formula; case; theory; remark; result
*CH3CH(CH3)N → *CH3CH(CH2)N + *H on the Co/Si-terminated CoSi2(110) facet; -; rev-vdW-DF2; -; "dTS(C-H), breaking bond 1.62 angstrom; imaginary frequency of the transition state (magnitude, rigid slab) 822 1/cm; net Bader charge of the adsorbate at the transition state -1.60 e; ΔE_ZPE‡ for the forward reaction -0.15 eV"
elementary step CH3CH(CH3)OH* → CH3CH(CH2)OH* + H* on the Ru(0001) surface precovered by 1.9 chd nm⁻²; 1.59 nm² cell, chd: 1,3-cyclohexadiene; rev-vdW-DF2; -; "dTS(C-H), breaking bond 1.53 angstrom; imaginary frequency of the transition state (magnitude, rigid slab) 976 1/cm; net Bader charge of the adsorbate at the transition state -0.17 e; ΔE_ZPE‡ for the forward reaction -0.16 eV"
the reaction Rh(EtCp)(chd)* + O* → Rh(cyclo[CH2CHCHCHCHCH])(EtCp)* + OH* on Rh(111) precovered with 7.6 O per nm²; 1.57 nm² cell, chd: 1,3-cyclohexadiene; rev-vdW-DF2; "the layer has a lower arrangement that the search missed; the search may have missed a lower arrangement of the layer"; "dTS(C-H), breaking bond 1.34 angstrom; length of the forming H-O bond in the transition state 1.25 angstrom; imaginary frequency of the transition state (magnitude, rigid slab) 1251 1/cm; net Bader charge of the adsorbate at the transition state 0.09 e; ΔE_ZPE‡ for the forward reaction -0.15 eV"
surface decomposition of CHNH* to CNH* + H* on the Al termination of Ni2Al3(10-11); -; rev-vdW-DF2; -; "dTS(C-H), breaking bond 2.00 angstrom; imaginary frequency of the transition state (magnitude, rigid slab) 696 1/cm; net Bader charge of the adsorbate at the transition state -2.75 e; ΔE_ZPE‡ for the forward reaction -0.18 eV"